formula	system	theory	remark	log10 of the rate of crossing the barrier in s⁻¹ (from the gas at 1 Torr, per free site, 400 °C)	log10 of the rate of crossing the barrier in s⁻¹ (from the gas at 1 Torr, per free site, 600 °C)	log10 of the rate of crossing the barrier in s⁻¹ (from the gas at 1 Torr, per free site, 800 °C)	log10 of the rate of crossing the barrier in s⁻¹ (from the gas at 1 Torr, per free site, 1000 °C)
Si(001)-(2×1):Br surface, apart from the reacting sites	reaction SiH3CH3(g) → SiH2CH3* + H* (dissociative adsorption) at the two atoms of one dimer (bare Si and bare Si), 2.36 nm² surface cell	transition-state theory on RPBE//r2SCAN+rVV10	r2SCAN+rVV10 missed its lab check on barriers	-1.3	-0.6	-0.1	0.2